Simulation summary

| Formula | Symmetry | Case | Theory | Remark | Solute–vacancy binding energy (positive = attractive) [eV] |
|---|---|---|---|---|---|
| RhAl | Pm-3m | Ti migration by the vacancy mechanism, on Al's site, paired with a vacancy of Al | optB86b-vdW on r²SCAN geometries | not checked against measurements | 0.08 |
| cubic Al1 Os1 | Pm3̄m, no. 221 | vacancy-assisted platinum migration, substitutional on the Al site, paired with V_Al | PBEsol on r²SCAN geometries | not checked against measurements; a lower, disordered structure isn't counted; in the lowest pair an atom of Os has filled the Al vacancy and left its own site empty | 0.68 |